Simulation summary

We ran r²SCAN+rVV10 on the band of the antisymmetric C-H stretch of CH3 bonded to N (the lower in wavenumber of 2 such; 2 modes per cell) at the reacting site after the step Hf(NMe2)4 → Hf(NMe2)3* + NMe2* on clean (100) face of germanium with p(2×2)-ordered buckled dimers (1.3 nm² supercell) (remark: the product may have lower forms) and found that its intensity-weighted band center in the harmonic approximation is 3002 cm⁻¹, its band position with Morse anharmonic correction is 2872 cm⁻¹ and its harmonic band position after H → D exchange is 2224 cm⁻¹.
We ran r²SCAN ΔSCF on La on Hf's site next to Si on Hf's site in HfSiO4 [I41/amd] (charge -1, atom: O with 2 Si at 1.66 to 1.77 Å and 1 La at 2.50 Å, 1.8 Å from the defect) (remark: such values missed their lab check) and found that its ΔEB(O 1s) relative to the perfect crystal is 0.36 eV, its initial-state contribution to the O 1s core-level shift relative to the perfect crystal is 0.23 eV and its core-hole screening component of the oxygen 1s XPS chemical shift vs. the defect-free crystal is 0.13 eV.
When the reaction SiBr2N(CH3)2* → SiBrN(CH3)2* + Br* on Sc/Si-terminated ScSi(010) (axes c < a < b) is calculated with optB88-vdW//rev-vdW-DF2 (remark: the same calculation in rev-vdW-DF2 missed its lab check; a reactant or product has no intact minimum; further bonds break past the saddle), the activation energy from the adsorbed reactant is 0.10 eV.
When sphalerite-type AlN with Be and Hf occupying 25% and 25% of the cation sublattice, respectively (no applied stress, one SQS realization with cell contents Al24Be12Hf12N48) is calculated with r2SCAN (remark: not checked against measurements), the unit-cell edge length a is 4.436 Å.
We ran ωB97M-V/C-PCM//B3LYP-D4 on the aqueous cleavage of the Si-O bond of Si(OH)3-OC(O)CH3 (a cluster model of deposited SiO2) by HF (microsolvated by 3 extra waters, 1 mol/L etchant, associative route) (remark: this method missed its lab check; the change with temperature is unreliable) and found that its base-10 logarithm of the per-bond Eyring rate in s⁻¹ at 80 °C and an etchant concentration of 1 mol L⁻¹ is 4.3.
When an adsorbed Co monomer on a pseudomorphic Re double layer on Ru(0001) is calculated with transition-state theory on r²SCAN+rVV10 (remark: not checked against measurements; the added element's arrangement is assumed; only a scale, as the barrier is under 3 kT), the single-path hopping rate in the most favorable direction at 400 °C is 1.7e+11 s⁻¹.
We ran HSE06 on a defect pair of a substitutional tantalum impurity at the zirconium site and a substitutional scandium impurity at the zirconium site in m-zirconium oxide (charge -1, spin 1/2, about C1 symmetry, nucleus: Zr with 7 O at 2.05 to 2.28 Å, 3.45 Å from the atom with the most spin) (remark: hardly checked against measurements for such a metal; the isotropic part is numerically unsure by about 3 MHz; the isotropic part lacks core polarization) and found that its isotropic hyperfine parameter a for zirconium-91 is -11.7 MHz.
We ran HSE06 on r²SCAN geometries on interstitial Ru in amorphous SiBCN containing 8% H (q = -1 e, Fermi level in mid-gap, arithmetic mean over the global-minimum sites of the cells) (remark: not checked against measurements; the glass is a bond-switching model; charge or spin leaves the guest in some cells; the guest binds to a flaw of the glass in some cells; the glass settled further in some cells) and found that its E_sol vs. isolated Ru atom is -3.36 eV.
We ran r²SCAN on r²SCAN+rVV10 geometries on a Si atom (in SiH3; bonded to 3 H, and to Au of the surface) of the adsorbed product of the step SiH4 → SiH3* + H* on Au(111) (clean surface) (coverage = 0.86/nm2) (remark: the real surface's full reconstruction is left out; the product may have lower forms) and found that its Bader charge on Si in the ground state is 2.38 e, its Bader charge on Si in the core-hole state, including the charge of the hole is 1.26 e and its Bader electrons gained by the adsorbate upon core-hole creation (overestimates the charge transfer) is 1.06.
We ran r²SCAN+rVV10 on a free-standing (101) slab of polar orthorhombic (Pca21) HfO2 with 8 cation layers (polar axis [001], HCl-covered surfaces (1 HCl/36 Å² each)) (remark: not checked against measurements; the bare film is only metastable; it may have no barrier to the lower form; sensitive to the arrangement of H; only metastable) and found that its ionization potential change ΔI compared with the bare slab (bulk valence band top to vacuum level, both faces averaged) is 1.41 eV.
We ran rev-vdW-DF2 on an ordered monolayer of the sulfonic acid C6H6O3S (R-SO3H → RSO3* + ½ H2, R = phenyl) on unmodified molybdenum (110) (packing density 4.09 molecules/nm², 2 per supercell) and found that its average number of bonds between adsorbate and surface, Nb is 3 per molecule and its mean d(O_mol–Mo_surf) is 2.25 Å.
When interstitial Li in alpha-GeSe [Pnma] (with the pure elements as reservoirs) is calculated with r²SCAN+rVV10 with HSE06 band edges (remark: a lower state may be missing; not checked against measurements), the formation energy (EF = Eg/2) is -0.74 eV and the most stable charge state with the Fermi level at midgap is 1 e.
When an F atom (bonded to Si of the surface) of reacted SiF4 (split into F3Si (on Ge) and F (on Si)) on bare Si0.5Ge0.5(100), with buckled dimers (p(2×2)) (coverage 0.82 per nm²) is calculated with r²SCAN ΔSCF on r²SCAN+rVV10 geometries (remark: its lab check passed, but had no case like this; one random arrangement of the alloy; other products may be lower), the BE(F 1s) relative to E_vac of the surface prior to adsorption (single-line experimental calibration) is 690.40 eV.
We ran RPBE//rev-vdW-DF2 on Si-terminated tetragonal WSi2(112) with 14.5 O per nm² preadsorbed plus a further adsorbed O atom (1.24 nm² surface supercell) (remark: the same calculation in rev-vdW-DF2 missed its lab check on clean surfaces; the surface itself rearranges; the layer rearranges into a higher form than its reference, and a lower one may exist; the layer has a lower arrangement that the search missed; may include a further rebuilding of the surface) and found that its formation energy referenced to gas-phase H2O and H2 is -0.84 eV and its change in adsorbate binding energy from the clean surface (positive = weakened, negative = strengthened) is -0.29 eV.
We ran LAK on r²SCAN geometries on an O atom (bonded to 3 Ga; 3.64 Å from the defect) at interstitial H (charge -1; as H on metal; nearest metals Ga at 1.7 Å, Ga at 1.8 Å, Ga at 2.6 Å, Ga at 2.9 Å and Ga at 3.2 Å) in amorphous Ga2O3 (a-Ga2O3) (remark: such values missed their lab check; a learned potential made the glass; usually not the lowest form at this charge) and found that its ¹⁷O QCC (C_Q) is 3.16 MHz.
When an O atom (bonded to 3 Ga; 2.49 Å from the defect) at interstitial H (charge -1; as H on metal; nearest metals Ga at 1.7 Å, In at 2.2 Å, Ga at 2.8 Å, Zn at 2.9 Å and In at 3.0 Å) in amorphous In-Ga-Zn oxide (In:Ga:Zn = 2:3:1) is calculated with r2SCAN (remark: such values missed their lab check; a learned potential made the glass; usually not the lowest form at this charge; includes a lasting rearrangement of the glass), the ¹⁷O QCC (C_Q) is 5.19 MHz and the EFG tensor asymmetry is 0.57.
We ran r²SCAN+rVV10//rev-vdW-DF2 on the reaction Ni(CH2CHCH2)2* → Ni(CH2CHCH2)* + CH2CHCH2* on Ni-terminated δ-Ni2Si(100) (axes b < a < c) precovered with 22.9 Ni per nm² (1.05 nm² surface supercell) (remark: the same calculation in rev-vdW-DF2 missed its lab check on clean surfaces' barriers; may include the slab's own magnetism; no saddle, as the path falls straight to the products) and found that its apparent barrier along the proposed path, referenced to the gas-phase reactant is -3.69 eV.
When Co replacing Al at a screw-type threading dislocation with a c-type Burgers vector in aluminium nitride (AlN) [P6_3mc] (pure screw, b = [0001] along its own line, minimum-energy core found, single defect in a cell 10.0 Å long along the line) is calculated with r2SCAN, the nearest-neighbor distance of Co in bulk, q = -1 is 2.01 Å, the Löwdin charge of Co in the bulk, charge state -1 is 1.23 e and the local magnetic moment of Co in the bulk host, charge state -1 (Hirshfeld partitioning) is 2.48 μ_B.
We ran r²SCAN+rVV10 on the reaction O-WF5* + H2S → O-WF4(SH)* + HF (co-reactant's ligand exchange; following O-H* + WF6 → O-WF5* + HF; the grafted W is bonded to one O of the surface) on OH-terminated α-cristobalite SiO2(101) with 4.9 OH nm⁻² as single silanols (1.63 nm² surface cell) and found that its highest occupied level of the slab relative to the vacuum level before the reaction is -8.51 eV, its slab LUMO energy relative to vacuum before the reaction step is -5.16 eV and its change in outward dipole moment per cell from the initial surface to the transition state is -0.42 e Å.
We ran LAK on r²SCAN geometries on an O atom (bonded to 5 Zn; 3.83 Å from the defect) at interstitial H (charge +1; as a hydroxyl; nearest metals Zn at 2.4 Å, Zn at 2.6 Å, Zn at 2.6 Å, Zn at 2.8 Å and Zn at 2.9 Å) in amorphous oxide of In and Zn in the atomic ratio 1:5 (remark: such values missed their lab check; a learned potential made the glass; includes a lasting rearrangement of the glass) and found that its ¹⁷O QCC (C_Q) is 1.26 MHz.
When an unsupported 0.87-nm-thick nanosheet with (111) faces, made of titanium disilicide (TiSi2) [Fddd] (axes labelled so that a is shortest and c longest, 14-layer slab, both surfaces Si-terminated, cut plane 0.28 Å above the next Si layer, 4.4 N atoms/nm² in an ordered overlayer on the upper surface) is calculated with r2SCAN (remark: this method missed its lab check on elements' work functions), the WF (avg. of top and bottom faces) is 4.90 eV.
We ran rev-vdW-DF2 on the reaction Ru(tmm)(CO)2* → Ru(tmm)(CO)* + CO* on Al/Ru-terminated RuAl(110) (tmm: trimethylenemethane) (remark: this method missed its lab check) and found that its activation energy from the adsorbed reactant is 0.25 eV.
We ran harmonic transition-state theory on RPBE//rev-vdW-DF2 on CH3_ads → CH2_ads + H_ads on aluminum-terminated Ni2Al3(10-11) and found that its log₁₀ of the forward rate constant kf (s⁻¹) at 200 °C is -2.4, its log₁₀ of the forward rate constant kf (s⁻¹) at 300 °C is 0.2, its log₁₀ of the forward rate constant kf (s⁻¹) at 400 °C is 1.9 and its log10 of the backward rate constant in site⁻¹ s⁻¹ at 300 °C and unit coverages is 0.3.
When Na on Zn's site next to Si on Zn's site in wurtzite ZnO [P63mc] (charge +1, C1 symmetry, local vibrational mode: the 4th highest of 4, mostly of atoms other than the defect's Si) is calculated with r2SCAN (remark: its lab check passed, but had no case like this), the harmonic vibrational frequency is 778 cm⁻¹ and the harmonic vibrational frequency with silicon-30 substituted for the defect's silicon-28 atom is 777 cm⁻¹.